According to HSE06 hybrid DFT, cobalt sulfoantimonide (CoSbS) (Pca2_1) has a formation enthalpy of -0.36 eV/atom.
At the r2SCAN meta-GGA level, CaLaPd2As2 (P-3m1) shows an a of 4.312 angstrom, a lattice parameter c of 8.146 angstrom, a D_calc of 6.856 g cm⁻³ and a nearest-neighbor distance averaged over all atoms of 2.724 angstrom.
According to MACE-MPA-0 (machine-learned potential), PtHgS2 (P3m1) (remark: doubtful: it relaxed to a cell whose proportions differ from the given one's by over 8%) has a formation enthalpy of -0.24 eV/atom.
According to r2SCAN meta-GGA, V2SiO5 (I4_1/amd) (-3% uniaxial strain along [001]) has a mean transverse strain ε_trans of 0.768 %.